a-SiCN:H with 39 at.% H (modeled as Si36N22C28H54), reaction Si-CH3 + HCl → Si-Cl + CH4 of one molecule with one Si-CH3 bond, one bond chosen for a low TS, 1.87 Å long, coordination 1 N + 3 C at the attacked Si and 3 H + 1 Si at the leaving C, angles to the bond at that C 111°, 111°, 112°; PBE0-D3(BJ) on r²SCAN+rVV10 geometries (remark: not checked against measurements; the glass is a bond-switching model); energy of the unreacted molecule adjacent to the bond vs. the isolated molecule and guest-free glass -0.27 eV
amorphous HfAl2O5 network, reaction Al-O + NH3 → Al-NH2 + H-O of one molecule with one Al-O bond, for one 1.8 Å Al–O bond chosen for its low-energy transition state, attacked Al coordinated by 4 O, leaving O by 3 Al, Al–O–Al angles 120° and 131° to that bond; r²SCAN on r²SCAN+rVV10 geometries (remark: not checked against measurements; a learned potential made the glass; other bonds change too; the search is unsure in glasses with a metal; includes a lasting rearrangement of the glass); energy of the unreacted molecule adjacent to the bond vs. the isolated molecule and guest-free glass 0.57 eV